Calculated properties

Q: What does r²SCAN give for AlN (0001) contacted by Pt3Ga?
A: The interfacial energy γ is 1.57 J m⁻².

Task: estimate the r²SCAN result for Y5Sn3 on Si(110).
Answer: interfacial energy γ 0.25 J m⁻²

Task: estimate the r2SCAN+rVV10 result for WP2 (021)/La2Pd2O5 (111).
Answer: closest atomic contact across the interface 1.56 angstrom and interfacial dipole shift 0.51 eV

Q: What does r²SCAN give for amorphous SiO2/largely crystalline HfO2 with a mixed oxide layer of 50% Li and 50% Ta (remark: a learned potential made the glass)?
A: The threshold-voltage change (ΔVTH) is -0.584 V, the thickness added by the inserted layer is 2.127 angstrom and the energy per cation with respect to the bulk crystalline oxide is -0.300 eV.